* Ir (111)/Hf-terminated SrHfO3 (010) (orthorhombic perovskite structure) stack: r2SCAN+rVV10 spacing 2.15 Å
* Mo(110) on TiO2(110) (brookite structure): r2SCAN+rVV10 spacing 1.88 Å
* Rh (001)/Hf-terminated SrHfO3 (101) (orthorhombic perovskite structure) stack: r2SCAN+rVV10 spacing 2.03 Å
* Ag (111)/HfO2 (−111) (baddeleyite structure) stack: r2SCAN+rVV10 spacing 2.06 Å
* Zn (0001)/MgWO4 (−111) (wolframite structure) stack: r2SCAN+rVV10 spacing 2.36 Å
* Rh (001)/ZnF2 (110) (rutile structure) stack: r2SCAN+rVV10 spacing 1.88 Å
* Ta (110)/AlF3 (10−10) (rhombohedral trifluoride structure) stack: r2SCAN+rVV10 spacing 1.90 Å
* Re (0001)/LiCl (110) (rock salt structure) stack: r2SCAN+rVV10 spacing 2.58 Å
* In(101) on ZrO2(210) (polar orthorhombic hafnia structure): r2SCAN+rVV10 spacing 2.03 Å
* Au (111)/BaO (001) (rock salt structure) stack: r2SCAN+rVV10 spacing 2.92 Å
* Ni (001)/ZrO2 (001) (baddeleyite structure) stack: r2SCAN+rVV10 spacing 1.48 Å
* W (110)/Zr-terminated SrZrO3 (101) (orthorhombic perovskite structure) stack: r2SCAN+rVV10 spacing 1.75 Å